{"formula": "rhombohedral As1 B2 Sb1", "sg": "R3m", "xc": "HSE06", "mean atomic volume [Å³ per atom]": 15.7}
{"formula": "monoclinic S1 Sc4 Se1 Te4", "sg": "Cm", "xc": "rVV10", "mean atomic volume [Å³ per atom]": 28.2}
{"formula": "orthorhombic HfTi5Ga2O2 (hafnium titanium gallium oxide)", "sg": "Amm2", "xc": "r2SCAN", "mean atomic volume [Å³ per atom]": 13.9}
{"formula": "Cu6ZnO8", "sg": "Fm-3m", "xc": "r2SCAN", "remark": "doubtful", "formation energy per atom [eV atom⁻¹]": -0.81}
{"formula": "trigonal Al2 Ga6 S3 Se5", "sg": "P3m1", "xc": "PET-MAD-S 1.6+D3(BJ) (machine-learned potential)", "second-order elastic constant C44 [GPa]": 9.64, "Hill-averaged Poisson ratio": 0.256}
{"formula": "tetragonal N1 O1 Sc1 V1", "sg": "P4/mmm", "xc": "PBEsol", "magnetic moment [μ_B/atom]": 0.00}
{"formula": "monoclinic Ni2GaSnAl intermetallic", "sg": "P21/m", "xc": "SevenNet-l3i5 (machine-learned potential)", "mean atomic volume [Å³ per atom]": 15.4}
{"formula": "trigonal Ge2 O6 Zr1", "sg": "P-31m", "xc": "MACE-MPA-0 (machine-learned potential)", "mean atomic volume [Å³ per atom]": 10.9}
{"formula": "orthorhombic C3 O1 Ti4", "sg": "Cmmm", "xc": "PBEsol", "D(E) averaged from about 0.2 eV below to about 0.2 eV above EF [states/eV per atom]": 0.315}
{"formula": "monoclinic Ga2 Li2 S3 Te1", "sg": "C2", "xc": "MACE-MPA-0 (machine-learned potential)", "formation energy per atom [eV atom⁻¹]": -0.91}
{"formula": "RhCo7", "sg": "P-6m2", "xc": "PBEsol", "D(E) averaged from about 0.2 eV below to about 0.2 eV above EF [states/eV per atom]": 0.947, "spin polarization P close to the Fermi level [%]": -41.43, "Hill shear modulus [GPa]": 118.8, "VRH-averaged elastic modulus E [GPa]": 306.6, "second-order elastic constant C11 [GPa]": 405.6, "second-order elastic constant C12 [GPa]": 181.3}
{"formula": "monoclinic Ta3NbO10 (tantalum niobium oxide)", "sg": "Cm", "case": "under an applied pressure of 4 GPa", "xc": "r2SCAN", "lattice constant a [Å]": 7.640, "unit cell dimension b [Å]": 7.690, "lattice parameter c [Å]": 6.771, "density ρ [g/cc]": 6.930, "average nearest-neighbor distance [Å]": 1.921, "min. O–1NN distance [Å]": 1.868}
{"formula": "Li2CdSiS2Te2", "sg": "C2", "case": "on the lattice of Li2ZnSiS2Te2", "xc": "WC", "calculated smallest direct gap [eV]": 2.063}
{"formula": "hexagonal TiC (titanium carbide)", "sg": "P63/mmc", "xc": "r2SCAN", "D(E) averaged from about 0.2 eV below to about 0.2 eV above EF [states/eV per atom]": 0.238, "⟨vF⟩ [10⁵ m/s]": 4.438}
{"formula": "InBi4Se7", "sg": "P-3m1", "case": "-2% biaxial strain in the (0001) plane", "xc": "HSE06+D3(BJ)", "calculated energy band gap [eV]": 0.00}
{"formula": "tetragonal Fe2Ni9Ge (iron nickel germanide)", "sg": "P4/mmm", "xc": "r2SCAN+rVV10", "D(E) averaged from about 0.4 eV below to about 0.4 eV above EF [states/eV per atom]": 0.572, "spin polarization P close to the Fermi level [%]": -48.28, "largest single-site spin moment (m_max) [μ_B]": 3.228}
{"formula": "hexagonal TiV2AlC2 (titanium vanadium aluminum carbide)", "sg": "P63/mmc", "xc": "MACE-MPA-0 (machine-learned potential)", "lowest q = 0 optical phonon frequency ν_opt (minus sign if imaginary) [cm-1]": 82.81}
{"formula": "cubic Y3TiO (yttrium titanium oxide)", "sg": "Pm-3m", "xc": "r2SCAN", "mean atomic volume [Å³ per atom]": 22.5}
{"formula": "WMo6", "sg": "I4/mmm", "xc": "r2SCAN", "lattice constant a [Å]": 3.157, "lattice parameter c [Å]": 22.10, "density ρ [g/cc]": 11.45, "average nearest-neighbor distance [Å]": 2.734}
{"formula": "double perovskite Sr2CoOsO6", "sg": "I4/m", "xc": "MACE-MPA-0 (machine-learned potential)", "mean atomic volume [Å³ per atom]": 12.8}
{"formula": "orthorhombic Ga8 Se1 Te3", "sg": "Amm2", "xc": "HSE06", "calculated energy band gap [eV]": 0.00}
{"formula": "Na2CO3", "sg": "P63/mmc", "case": "-1.5% biaxial strain in the (0001) plane", "xc": "LDA", "calculated smallest direct gap [eV]": 3.188}
{"formula": "RbMgCrF6", "sg": "P312", "xc": "PBEsol", "magnetic moment [μ_B/atom]": 0.33}
{"formula": "tetragonal NbPd2Al intermetallic", "sg": "P4/mmm", "xc": "RPA@r2SCAN", "formation energy per atom [eV atom⁻¹]": -0.63}